Simulation summary

Al<sub>3</sub>K<sub>2</sub>CsF<sub>12</sub> [Amm2] by the learned potential PET-MAD, at its own relaxed structure and not DFT's => volume by a learned potential 14.43 Å³ per atom, formation energy by a learned potential -3.615 eV per atom, energy above rivals by a learned potential 15 meV per atom
Eu<sub>3</sub>BN<sub>3</sub> [P4/mmm] by DFT (r2SCAN) => bulk modulus 84 GPa
K3Fe4(PO4)4 [P1] by DFT (r2SCAN) => volume 15 Å³ per atom
BiCaO<sub>2</sub>Br [P2<sub>1</sub>/m] by r2SCAN+rVV10 => energy of formation -2.2 eV per atom
SnPd<sub>2</sub>Li<sub>2</sub> [P-3m1] by DFT (r2SCAN) => density 6.27 g/cm³, energy above competing phases 145 meV/atom, cohesive energy 3.36 eV/atom, states at Fermi level 0.35 per eV per atom
TaGaRa<sub>2</sub>O<sub>6</sub> [Fm-3m] by DFT (r2SCAN) => strongest infrared line 169 cm⁻¹, strength of the strongest infrared line 6332 km/mol per formula unit, strength per volume of all the infrared lines 81.09 km/mol per Å³, share of the strongest infrared line in the strength of all 57 %, highest vibration at Γ, without the longitudinal shift 741 cm⁻¹
PdBa<sub>2</sub>Ge<sub>2</sub>O<sub>7</sub> [C2/c] by DFT (r2SCAN) => density 5.43 g/cm³, energy above competing phases 55 meV/atom, cohesive energy 5.11 eV/atom
Co<sub>2</sub>(SO<sub>4</sub>)(OH)<sub>4</sub>·H<sub>2</sub>O [C2/c] by r2SCAN+rVV10 => net moment 0.0 μB per atom
CaLiBN<sub>2</sub> [P4/nmm] by DFT (r2SCAN) => volume 12 Å³ per atom
KAlS<sub>2</sub>O<sub>8</sub> [P-3] by an optimally tuned hybrid => calculated band gap 10.6 eV
Bi3O3SCl [P4/nmm] by r2SCAN+rVV10 => density 8.60 g/cm³, energy above competing phases 2 meV/atom, cohesive energy 3.83 eV/atom
SnBa<sub>3</sub>N [P6<sub>3</sub>/mmc] by r2SCAN+rVV10 => largest atomic moment 0.38 μB, magnetisation 0.06 T, size of the spin polarisation at Fermi level 48 %, lead of parallel spins over the best other order 7 meV per magnetic atom
Li2Ti2WOF14 [C2] by r2SCAN+rVV10 => energy of formation -3.4 eV per atom
PdFeF<sub>5</sub> [P-1] by r2SCAN+U => volume 13 Å³ per atom
TlVF6 [R-3] by DFT (r2SCAN) => density 5.13 g/cm³, energy above competing phases -49 meV/atom, cohesive energy 4.29 eV/atom
cubic perovskite MgRbF<sub>3</sub> by DFT (r2SCAN) => density 4.14 g/cm³, energy above competing phases -33 meV/atom, cohesive energy 4.56 eV/atom
CuVSi<sub>2</sub> [P4/nmm] by DFT (r2SCAN) => volume 13 Å³ per atom
Ni9O10 [C2/m] by r2SCAN+U => net moment 0.0 μB per atom
TlAuTe2 [P2/m] by DFT (r2SCAN) => volume 34 Å³ per atom
GaMn<sub>6</sub>HfGe<sub>5</sub> [P6mm] by DFT (r2SCAN) => density 8.51 g/cm³, energy above competing phases 30 meV/atom, cohesive energy 3.94 eV/atom, states at Fermi level 0.31 per eV per atom
ZrNiAl-type RuScSi by DFT (r2SCAN) => net moment 0.0 μB per atom
SnPb<sub>2</sub>F<sub>6</sub> [P3] by DFT (r2SCAN) => density 7.23 g/cm³, cohesive energy 4.03 eV/atom
CaMoO3 [Pnma] by r2SCAN+U => net moment 0.0 μB per atom
SnBaS<sub>2</sub> [P2<sub>1</sub>/c] by r2SCAN+rVV10 => density 4.62 g/cm³, energy above competing phases -15 meV/atom, cohesive energy 4.49 eV/atom [measured: density 4.6298 g/cm³ (monoclinic, from X-ray cell)]